First-principles data

r2SCAN gives Ga3AlSi2O10 (space group Pnn2) an average distance from Ga to its 5 nearest neighbors of 1.927 Å.